When Ca2Co2GaGe5 in Ibam (no spin) is calculated with r2SCAN, the computed band gap Eg is 0.0 eV.